Calculated properties

cubic molybdenum (Im-3m, No. 229), kink in a ledge lying along [-111] on the (211) surface plane, no reconstruction, (15 5 8) vicinal surface with 10.6 Å wide terraces and a kink-kink distance of 8.1 Å, average for 8-fold coordinated Mo atoms (neighbors within 3.25 Å)
functional: GGA-PBEsol
outward relaxation perpendicular to the vicinal surface relative to the bulk-terminated position: -0.18 Å
mean bond-length relaxation (d − d_bulk)/d_bulk: -2.9 %
εd − EF (occupied states only): -2.19 eV

hexagonal aluminum nitride (11-22) (P6_3mc, No. 186), wurtzite structure, 18.4 Å slab, relaxed in the 1×1 cell, a corrugated cut whose sides interlock by 0.31 Å, with Al outermost on one side and N on the other, on the side cut with Al outermost, for the Al atom 0.26 Å below the outermost atom
functional: r²SCAN
remark: may depend on the slab's thickness
z − z_bulk (z along the outward surface normal): -0.58 Å
in-plane displacement from the bulk position: 0.84 Å
net Bader charge: 2.29 e
shortest Al-N interatomic distance: 1.775 Å
magnetic moment on the atom: 0.00 Bohr magnetons

hexagonal palladium silicide (10-10) (P-62m, No. 189), Fe2P-type structure, 16.8 Å slab, relaxed in the 1×1 cell, cut between atomic planes 1.49 Å apart, with Pd and Si outermost on one side and Pd on the other, on the side cut with Pd outermost, for the Pd atom 1.60 Å below the outermost atom
functional: r²SCAN
remark: may depend on the slab's thickness; the slab may have begun to change phase, so it may depend on the thickness
z − z_bulk (z along the outward surface normal): 0.00 Å
in-plane displacement from the bulk position: 0.32 Å
net Bader charge: -0.60 e
shortest Pd-Si interatomic distance: 2.401 Å

IrSi (Pnma), (100) surface, MnP-type structure, axes b < a < c, 16.6 Å slab, relaxed in the 1×1 cell, cut between atomic planes 0.76 Å apart, with Si outermost on both sides, for the outermost Si atom
functional: r²SCAN
z − z_bulk (z along the outward surface normal): -0.22 Å
in-plane displacement from the bulk position: 0.07 Å
net Bader charge: 1.14 e
shortest Si-Ir interatomic distance: 2.354 Å

cubic tungsten (Im-3m, No. 229), kink in a ledge lying along [1-11] on the (110) surface plane, for the tungsten atom having 8 neighbors in a 3.28 Å radius, on the unreconstructed high-index (11 7 -2) face with one kink every 7.3 Å and 8.7 Å wide terraces
functional: GGA-PBEsol
outward relaxation perpendicular to the vicinal surface relative to the bulk-terminated position: -0.18 Å
mean bond-length relaxation (d − d_bulk)/d_bulk: -3.0 %
εd − EF (occupied states only): -2.29 eV

cubic barium fluoride (100) (Fm-3m, No. 225), fluorite-type structure, 15.5 Å slab, relaxed in the 1×1 cell, a cut that shares one atomic plane's atoms between the two sides, with F outermost on both sides, for the F atom 2.43 Å below the outermost atom
functional: r²SCAN
z − z_bulk (z along the outward surface normal): 0.11 Å
in-plane displacement from the bulk position: 0.06 Å
net Bader charge: -0.85 e
shortest F-Ba interatomic distance: 2.578 Å

Ir (Fm-3m), kink in the A step (close-packed, with a square microfacet) on the (111) surface, unreconstructed, from the vicinal (9 7 13) surface with kinks 6.8 Å apart and terraces 9.1 Å wide, mean over the Ir atoms with 10 neighbours within 3.25 Å
functional: GGA-PBEsol
outward relaxation perpendicular to the vicinal surface relative to the bulk-terminated position: 0.06 Å
mean bond-length relaxation (d − d_bulk)/d_bulk: 0.1 %
εd − EF (occupied states only): -3.27 eV